Simulation summary

crystal	space group	case	theory	remark	result
baddeleyite-type hafnium dioxide	-	complex of Hf-site Ta and O-site S, charge 0, spin 1/2, on the O site with 3 Hf at a mean 2.08 Å, about C1 symmetry, nucleus: Hf with 7 O at 2.04 to 2.23 Å, 3.49 Å from the atom with the most spin	r²SCAN on HSE06 geometries	-	site spin magnetisation (Voronoi-cell integration) 0.007 electrons
monoclinic ZrO2	P21/c	La on Zr's site next to Ta on Zr's site, charge +1, spin 1/2, about C1 symmetry, nucleus: Zr with 7 O at 2.01 to 2.38 Å, 2.22 Å from the atom with the most spin	DD-PBE0 on HSE06 geometries	a lower, rearranged state exists	site spin magnetisation (Voronoi-cell integration) 0.000 electrons
3C-carborundum	-	Si-site Cu, 3C polytype, charge +1, spin 1, about C3v symmetry, nucleus: Si with 4 C at 1.88 to 1.89 Å, 3.06 Å from the atom with the most spin, mean of 3 alike	DD-PBE0 on HSE06 geometries	-	site spin magnetisation (Voronoi-cell integration) 0.003 electrons
HfZrO4	Pc	W on Hf's site next to a vacancy of Zr, polar orthorhombic phase, Hf and Zr in alternate (001) planes, charge -3, spin 1/2, about C1 symmetry, nucleus: Hf with 7 O at 1.98 to 2.36 Å, 3.74 Å from the atom with the most spin	HSE06	-	site spin magnetisation (Voronoi-cell integration) 0.003 electrons; d-projected spin magnetization within the atom's PAW sphere 0.002 electrons
diamond cubic Si	Fd-3m	interstitial Rh, charge +1, spin 1, about Td symmetry, nucleus: Si with 4 Si at 2.36 Å, 6.08 Å from the atom with the most spin, mean of 24 alike	r²SCAN on HSE06 geometries	-	site spin magnetisation (Voronoi-cell integration) 0.006 electrons